orthorhombic AlPoAt (Pnma, #62), substitutional Be impurity at the Al site by r2SCAN+rVV10, against HSE06's band edges => energy of the defect's acceptor level (E_VBM = 0) 0.49 eV, energy separation between the deepest defect level and the nearest band edge 0.49 eV, classical carrier capture barrier ΔE_b 1.77 eV
cubic zinc dioxide by the study of doping limits (r2SCAN, against HSE06's band edges) => VBM-referenced Fermi energy at the hole-doping limit -0.65 eV
trigonal KIrSeS (P-3m1, #164) by r2SCAN => modulus of rigidity 40 GPa, tensile modulus 100 GPa
NaGaO2 (Pna21) by r2SCAN => electronic contribution to the dielectric constant from r2SCAN 2.90
cubic Li2CdCl4 (Fd-3m, #227) by DD-r2SCANH with spin-orbit coupling => bandgap difference (lowest direct − fundamental, DD-r2SCANH) 0.00 eV
Sr5Si2N6 (C2/c) by r2SCAN => net spin moment 0.0 Bohr magnetons per atom
monoclinic BaZn2(AsO4)2 (C2/c, #15) by r2SCAN => theoretical density 4.36 g/cm^3, energy relative to competing phases 18 meV atom⁻¹, cohesion energy 4.44 eV per atom
orthorhombic Hg2Cd2Te3Se (Pmm2, #25) by the study of doping limits (r2SCAN+rVV10, against HSE06's band edges) => VBM-referenced Fermi energy at the hole-doping limit -0.20 eV, n-type Fermi-level pinning position below the conduction band edge -0.43 eV
orthorhombic MgAl2GeO6 (Imma, #74) by HSE06 => calculated E_g 5.3 eV
monoclinic LaNiO3 (P21/m, #11) by r2SCAN => largest site-resolved magnetic moment 0.88 Bohr magnetons, magnetic polarization J 0.00 T, ferromagnetic stabilization energy relative to the lowest competing magnetic order -6 meV per magnetic atom
Pd3ThS4 (Pm-3n) by r2SCAN => ΔH_f -1.1 eV per atom
triclinic Ca5Zn7Mo6O30 (P-1, #2) by r2SCAN => theoretical density 3.63 g/cm^3, energy relative to competing phases 124 meV atom⁻¹, cohesion energy 5.17 eV per atom